First-principles data

According to RPBE, Ag at the Σ17 (530)[001] symmetric tilt grain boundary in bcc Mo (one solute atom per 0.87 nm²) (remark: the same calculation in r2SCAN missed its lab check) has a minimum segregation energy over all sites, relative to a substitutional site in bulk Mo (negative if bound) of -0.85 eV.